| Crystal | Space group | Case | Theory | Result |
|---|---|---|---|---|
| SeO₂ | P4₁2₁2, no. 92 | - | G0W0 with spin-orbit coupling | calculated band gap 4.32 eV |
| Sn₄Cu₄Pr₃ | Immm, no. 71 | - | r2SCAN | density 7.84 g/cm³; energy above competing phases -16 meV/atom; states at Fermi level 0.21 per eV per atom |
| Pt₃TbH | R3m, no. 160 | - | r2SCAN | density 16.94 g/cm³; energy above competing phases 2 meV/atom; states at Fermi level 0.03 per eV per atom |
| GaOF | Pmmn, no. 59 | - | G0W0 with spin-orbit coupling | calculated band gap 5.76 eV |
| ZrCeC₂ | R-3m, no. 166 | neutral carbon vacancy, C-rich chemical potentials | r2SCAN | formation energy -0.08 eV |
| Ta₂Zn₂O₇ | C2/m, no. 12 | - | r2SCAN+rVV10 | formation energy -2.50 eV per atom |
| InZr₄C₃ | P6₃/mmc, no. 194 | - | r2SCAN | density 6.79 g/cm³; energy above competing phases 0 meV/atom; cohesive energy 6.94 eV/atom; states at Fermi level 0.21 per eV per atom |
| CdTi5Nb6O26 | P2/m | - | HSE06 | calculated band gap 3.56 eV |